First-principles data

Q: What does r2SCAN+U give for V7SiO20 (P-1)?
A: The heat of formation is -2.26 eV per atom.

Q: What does DFT (r2SCAN) give for Bi2Sc2Hf2N3 (P-3m1)?
A: The heat of formation is -1.42 eV per atom.

Q: What does hybrid DFT (HSE06) give for Sc2GeO5 (Pnma)?
A: The heat of formation is -2.94 eV per atom.

Q: What does HSEsol give for Ag12Mg5PdSi6Se24 (C2)?
A: The heat of formation is -0.56 eV per atom.

Q: What does DFT (r2SCAN) give for CdZnSi2P4 (I-4)?
A: The heat of formation is -0.33 eV per atom.

In experiments on Re2O7 (P212121), the formation enthalpy is -1240.1 kJ/mol, or -1.4281 eV/atom (298 K).
Task: estimate the DFT (r2SCAN) result for Re2O7 (perrhenic anhydride) (P-1).
Answer: heat of formation -1.60 eV per atom

Experimentally, NbS2 (phase not stated) has a formation enthalpy of -356 kJ/mol, or -1.23 eV/atom (298.15 K).
Task: estimate the r2SCAN+D4 result for 1T-NbS2 (P-3m1).
Answer: heat of formation -1.19 eV per atom

Q: What does r2SCAN+rVV10 give for Nb6Hg2Zn (I4/mmm)?
A: The heat of formation is 0.03 eV per atom.

Task: estimate the DFT (r2SCAN) result for MgGa2S4 (C2/c).
Answer: heat of formation -1.08 eV per atom

Q: What does DFT (r2SCAN) give for clathrate-I Ba4Zn3Ge20?
A: The heat of formation is -0.33 eV per atom.

Q: What does DFT (r2SCAN) give for Co2SiP5 (C2/m)?
A: The heat of formation is -0.38 eV per atom.

Q: What does r2SCAN+rVV10 give for SnGe5 (P-1)?
A: The heat of formation is 0.02 eV per atom.